DD-r²SCAN predicts that technetium at the hafnium position in monoclinic hafnium(IV) oxide (total magnetization (μB): 1 for q = -4, 0 for q = -5) (remark: one charge is never the lowest (negative U)) has a mass-weighted displacement ΔQ between charge states -4 and -5 of 2.39 amu^½ Å and a maximum displacement of any atom between the q = -4 and q = -5 geometries of 0.13 Å.

HSE predicts that an O vacancy near the interface of amorphous SiO2 on amorphous InGaZnO4 (1.6 Å into the amorphous SiO2 from interface 1, at a site bonded to 2 Si + 1 Zn) (remark: one site in one model; one charge is only metastable; a nearby site is lower; a lower state of another sort isn't counted; this method missed its lab check; includes rebonding) has a mass-weighted displacement ΔQ between charge states +2 and +1 of 26.0 amu^½ Å.

r²SCAN predicts that the Te_O defect in monoclinic zirconia (P21/c) (O site type: 4 × Zr at mean 2.21 Å, spin polarization 1 μB at q = +5 and 0 μB at q = +4, metastable minimum used for q = +4) (remark: it has rearranged away from the named sites; one charge is never the lowest (negative U); an unsure charge correction) has a mass-weighted displacement ΔQ between charge states +5 and +4 of 2.59 amu^½ Å and a maximum displacement of any atom between the q = +5 and q = +4 geometries of 0.27 Å.

HSE gives an extra carbon atom in an interstitial position near the SiO2/SiC(1-100) boundary (4H polytype) (0.1 Å into the amorphous SiO2 from interface 1, bonded to 1 C + 1 O + 1 Si at charge +2, bonded to 1 C + 3 Si at charge -2) (remark: one site in one model; includes a wider rearrangement of the stack; this method missed its lab check; includes rebonding) a mass-weighted displacement ΔQ between charge states +2 and 0 of 16.9 amu^½ Å.

HSE predicts that the Ti_i defect in wurtzite gallium nitride (net magnetization 1 μB (q = +3), 2 μB (q = +2)) has a mass-weighted displacement ΔQ between charge states +3 and +2 of 7.07 amu^½ Å and a maximum displacement of any atom between the q = +3 and q = +2 geometries of 0.71 Å.

DD-r²SCAN gives the Ir_i defect in zinc-blende gallium arsenide (net magnetization 1 μB (q = +2), 2 μB (q = +1)) (remark: the spin is unsure) a mass-weighted displacement ΔQ between charge states +2 and +1 of 1.97 amu^½ Å and a maximum displacement of any atom between the q = +2 and q = +1 geometries of 0.07 Å.

r²SCAN predicts that B on Si's site next to a vacancy of Si in diamond cubic Si (Fd-3m) (net spin 1 μB at charge 0 and 2 μB at charge -1) (remark: the spin is unsure) has a mass-weighted displacement ΔQ between charge states 0 and -1 of 2.85 amu^½ Å and a maximum displacement of any atom between the q = 0 and q = -1 geometries of 0.24 Å.

HSE gives H interstitial defect in the vicinity of the orthorhombic Hf0.5Zr0.5O2(100)/a-SiO2 interface (d = 0.9 Å from interface 1 into a-SiO2, bonding: 1 O (q = +1), 1 Si (q = -1)) (remark: one site in one model; a metastable level; the H stays a proton, with its electrons on the stack's own atoms; this method missed its lab check; includes rebonding) a mass-weighted displacement ΔQ between charge states 0 and -1 of 9.4 amu^½ Å.

HISS gives H_i-P_Si in beta-silicon nitride (net magnetization 1 μB (q = -1), 0 μB (q = -2)) (remark: it has rearranged away from the named sites; one charge is never the lowest (negative U)) a mass-weighted displacement ΔQ between charge states -1 and -2 of 2.11 amu^½ Å and a maximum displacement of any atom between the q = -1 and q = -2 geometries of 0.25 Å.

HSE predicts that Os on Ga's site in InGaZnO4 (P2/m) (with its cations ordered, net spin 2 μB at charge +1 and 3 μB at charge 0) has a mass-weighted displacement ΔQ between charge states +1 and 0 of 2.75 amu^½ Å and a maximum displacement of any atom between the q = +1 and q = 0 geometries of 0.18 Å.

HSE gives the hydrogen interstitial (H_i) in the vicinity of the interface between HfO2/SiO2 and Si0.5Ge0.5(001) coherently strained to silicon (6.7 Å into the Si0.5Ge0.5 from interface 1, the upper (001) face of Si0.5Ge0.5 against SiO2, bonded to 1 Ge + 1 Si at charge +1, bonded to 1 Si at charge -1) (remark: one site in one model; includes a wider rearrangement of the stack; its depth differs with its charge; this method missed its lab check; includes rebonding) a mass-weighted displacement ΔQ between charge states +1 and -1 of 24.2 amu^½ Å.

r²SCAN gives the N_i defect in β-gallium oxide (spin state with total moment 1 μB for defect charge +2 and 2 μB for defect charge +1, metastable form of the defect at charge +2) a mass-weighted displacement ΔQ between charge states +2 and +1 of 5.38 amu^½ Å and a maximum displacement of any atom between the q = +2 and q = +1 geometries of 0.56 Å.

HISS gives the Ir_i defect in 4H-silicon carbide (net magnetization 0 μB (q = +1), 1 μB (q = 0)) a mass-weighted displacement ΔQ between charge states +1 and 0 of 3.16 amu^½ Å and a maximum displacement of any atom between the q = +1 and q = 0 geometries of 0.39 Å.

r²SCAN gives the H_i defect in disilicon dinitride oxide (Cmc21) (net magnetization 1 μB (q = 0), 0 μB (q = -1)) (remark: one charge is never the lowest (negative U)) a mass-weighted displacement ΔQ between charge states 0 and -1 of 3.56 amu^½ Å and a maximum displacement of any atom between the q = 0 and q = -1 geometries of 1.42 Å.

HSE predicts that H interstitial near the interface of SiO2 and Si0.75Ge0.25(001) strained to Si (Si0.75Ge0.25 side of interface 2, 0.9 Å in, coordinated by 2 Si when charged +1 and by 1 Si when charged -1) (remark: one site in one model; a metastable level; this method missed its lab check; includes rebonding) has a mass-weighted displacement ΔQ between charge states 0 and -1 of 6.8 amu^½ Å.

DD-r²SCAN predicts that the Au_i defect in quartz (silica) (P3221) (spin state with total moment 1 μB for defect charge 0 and 0 μB for defect charge -1, metastable form of the defect at charge 0) (remark: one charge is never the lowest (negative U)) has a mass-weighted displacement ΔQ between charge states 0 and -1 of 3.14 amu^½ Å and a maximum displacement of any atom between the q = 0 and q = -1 geometries of 0.23 Å.